When GeTe (P3m1) is calculated with SCAN+rVV10, the density of states within about 0.2 eV of the Fermi level is 0.135 states/eV per atom. We ran r²SCAN on A15 V3Si and found that its density of states within about 0.2 eV of the Fermi level is 1.453 states/eV per atom. We ran HSEsol on NbSi2C3 (P3m1) and found that its density of states within about 0.2 eV of the Fermi level is 0.364 states/eV per atom. When Ti3SSe3Te2 (P3m1) is calculated with HSE12s+SOC, the density of states within about 0.2 eV of the Fermi level is 0.252 states/eV per atom. When TaCuGe (P4/nmm) is calculated with r2SCAN+SOC, the density of states within about 0.2 eV of the Fermi level is 0.164 states/eV per atom. When Pb2CGe (Fmm2) is calculated with BEEF-vdW, the density of states within about 0.2 eV of the Fermi level is 0.372 states/eV per atom and the mean Fermi velocity is 6.722 10⁵ m/s. We ran r²SCAN on Ti4N2PSe (P-6m2) and found that its density of states within about 0.2 eV of the Fermi level is 0.383 states/eV per atom. We ran HISS on NiRh2MgC (P4/mmm) and found that its density of states within about 0.2 eV of the Fermi level is 0.077 states/eV per atom, its shear modulus (Hill average) is 107.2 GPa, its Young's modulus (Hill average) is 277.6 GPa, its elastic constant C11 is 421.9 GPa, its elastic constant C12 is 166.4 GPa and its elastic constant C13 is 128.3 GPa. We ran r²SCAN on MgSc2Pd3 (P4/mmm) (at 10 GPa) (remark: doubtful) and found that its density of states within about 0.2 eV of the Fermi level is 0.440 states/eV per atom. When Zn2LaAs2 (P-3m1) is calculated with HSE06, the density of states within about 0.2 eV of the Fermi level is 0.307 states/eV per atom. When BeZnGe2Bi4 (I-4) is calculated with r²SCAN, the density of states within about 0.2 eV of the Fermi level is 0.063 states/eV per atom. When In2Te3 (R-3c) is calculated with AM05, the density of states within about 0.2 eV of the Fermi level is 0.138 states/eV per atom.